Q: What does PBE give for GeSi2N4 (Imma) (+1.6% biaxial strain in the (001) plane, other dimensions held)?
A: The calculated energy gap is 1.81 eV.

Q: What does PBEsol give for HfZr2SiO8 (Cm)?
A: The E_f is -3.27 eV/atom.